First-principles data

## bare W(110) versus amorphous Si3N4 with 4.3 NH2 and 4.3 NH per nm², initial uptake of MoCl5 after the inhibitor dichlorodimethylsilane (100 Pa; a layer with a one-molecule gap in each cell wherever it stays), precursor at 10 Pa
transition-state theory on optB88-vdW//r2SCAN+rVV10 (no better than guessing on published processes) results
remark: r2SCAN+rVV10 missed its lab check on sticking probabilities; first steps on ideal surfaces, not a film's selectivity; one patch of a glass that a learned potential made; the slab has a lower form; this approach missed its lab check on selectivity; uptake on Si3N4 may be too low; uptake on W(110) may be too high
log10 of the uptake selectivity for W(110) over Si3N4 (ratio of rates) at 250 °C: 4.4
log10 of the uptake selectivity for W(110) over Si3N4 (ratio of rates) at 400 °C: 4.8
log10 of the uptake selectivity for W(110) over Si3N4 (ratio of rates) at 550 °C: 5.0